Calculated properties

Q: What does LAK on r2SCAN geometries give for AlAs (F-43m) at a substitutional Sn doping level of 6.8×10²⁰ cm⁻³ (Al-site dopant fraction x = 3.12%) (periodic array of neutral dopants, at the undoped r2SCAN lattice, no spin-orbit coupling) (remark: not checked against measurements; its carriers are neither clearly free nor bound)?
A: The total magnetic moment per dopant is 0.35 μB, the local spin moment m_Sn is 0.05 μB and the magnetization on the sites adjacent to Sn is 0.07 μB.

Q: What does G0W0@ωB97X-D3(BJ)//ωB97X-D3(BJ) give for gaseous Mo(CO)(PH3) (name: carbonyl(phosphine)molybdenum) (remark: not checked against measurements; a ground state's spin is unsure)?
A: The vertical ionization energy from occupied level 1 (counted from the HOMO, degenerate levels as one) is 6.3 eV, the vertical ionization energy from occupied level 2 (counted from the HOMO, degenerate levels as one) is 6.7 eV, the vertical ionization energy from occupied level 3 (counted from the HOMO, degenerate levels as one) is 6.8 eV, the vertical ionization energy from occupied level 4 (counted from the HOMO, degenerate levels as one) is 7.0 eV, the vertical ionization energy from occupied level 5 (counted from the HOMO, degenerate levels as one) is 7.2 eV and the vertical ionization energy from occupied level 6 (counted from the HOMO, degenerate levels as one) is 11.2 eV.